Crystal; Space group; System; Method; Compressive Cauchy stress at a compressive strain of 12% [GPa]; Compressive Cauchy stress at a compressive strain of 14% [GPa]; Compressive Cauchy stress at a compressive strain of 16% [GPa]; Compressive Cauchy stress at a compressive strain of 18% [GPa]; Compressive Cauchy stress at a compressive strain of 20% [GPa]; Compressive Cauchy stress at a compressive strain of 22% [GPa]
Si; Fd-3m; in compression along [100], other stresses relaxed; r2SCAN; 11.9; 12.6; 13.2; 13.4; 13.5; 13.5